crystal	space group	system	theory	result
InGa4P3As2	R3m	+1.5% uniaxial strain along [11-20], other dimensions held	r2SCAN+rVV10	strain energy 2.251 meV/atom; σ_uniaxial (tensile > 0) 2.144 GPa
AcHgO6I	P312	-3% (0001) biaxial strain	r²SCAN	strain energy 19.16 meV/atom; average in-plane stress (tensile positive) -6.539 GPa
CsSiS3	P-1	-1.5% strain applied along the [100] axis	optB88-vdW	strain energy 1.516 meV/atom; σ_uniaxial (tensile > 0) -1.122 GPa
SnSi2Ge3	Cm	+2% (001) biaxial strain	GGA-PBEsol	strain energy 7.928 meV/atom; average in-plane stress (tensile positive) 2.611 GPa
CuAu-ordered GaAlAs2	P-4m2	-2.25% biaxial strain in the (100) plane, other dimensions held	GGA-PBEsol	strain energy 13.34 meV/atom; average in-plane stress (tensile positive) -4.299 GPa
BaSiO3	R-3m	-4.5% uniaxial strain along [1-100]	r2SCAN+D4	strain energy 19.83 meV/atom; σ_uniaxial (tensile > 0) -12.31 GPa
BaNbP2O8	C2/m	+1.5% strain applied along the [100] axis	HSE	strain energy 0.623 meV/atom; σ_uniaxial (tensile > 0) 0.934 GPa
LiSb3O4Cl2	Amm2	+1% (100) biaxial strain	vdW-DF3-opt2	strain energy 1.263 meV/atom; average in-plane stress (tensile positive) 1.330 GPa